r²SCAN predicts that V3Hg2AgSr2O12 in I41/acd, No. 142 has a heat of formation of -2.18 eV/atom.
r²SCAN+U gives CuCaO2 in Cmmm, No. 65 a heat of formation of -2.01 eV/atom.
r²SCAN+D4 predicts that TiSe7 in P21/m, No. 11 has a heat of formation of -0.44 eV/atom.
r²SCAN+rVV10 predicts that LiAl3N2O2F12 in R-3m has a heat of formation of -2.82 eV/atom.
r²SCAN predicts that CaHg3Ti4O12 in Im-3 has a heat of formation of -2.43 eV/atom.
GGA-PBEsol predicts that SnNi4Mg2Sb in P4/mmm, No. 123 has a heat of formation of -0.28 eV/atom.
r²SCAN gives Ta5ZrC5 in C2/m, No. 12 a heat of formation of -0.74 eV/atom.
r²SCAN+U predicts that Mg4NiO5 in R-3m has a heat of formation of -2.66 eV/atom.
r²SCAN gives ScBiCl6 in P-31c, No. 163 a heat of formation of -1.80 eV/atom.
r²SCAN gives Ti2LiCO2 in P-3m1, No. 164 a heat of formation of -2.28 eV/atom.
r²SCAN+U gives W4RuMg3Ba8O24 in Pm-3m, No. 221 a heat of formation of -2.88 eV/atom.
r²SCAN predicts that Ti2LiN3 in Immm, No. 71 has a heat of formation of -1.61 eV/atom.
r²SCAN predicts that W2YSi2C in P4/mmm, No. 123 has a heat of formation of -0.38 eV/atom.
r²SCAN gives AlN in P3m1, No. 156 a heat of formation of -1.63 eV/atom. Experiment gives AlN (P63mc) a formation enthalpy of -76.47 kcal/mol, or -1.658 eV/atom (single crystal, 298.15 K, direct nitridation calorimetry).
HSE06 predicts that BeAg2GeS4 in I-4, No. 82 has a heat of formation of -0.54 eV/atom.
GGA-PBEsol gives Sn3AsTe2 in P-3m1, No. 164 a heat of formation of -0.19 eV/atom.